{"compound": "V3MnGa", "space_group": "C2/m, no. 12", "method": "r2SCAN", "bare plasma frequency ωpl [eV]": 1.01, "rms Fermi velocity ⟨v_F²⟩^(1/2) [×10⁵ m/s]": 1.26, "figure of merit ρ0λ [×10⁻¹⁶ Ω m²]": 65.3, "ωp,min [eV]": 0.75, "maximum plasma frequency [eV]": 1.22, "product of bulk resistivity and mean free path (ρ0λ) along the optimal axis [×10⁻¹⁶ Ω m²]": 47.0}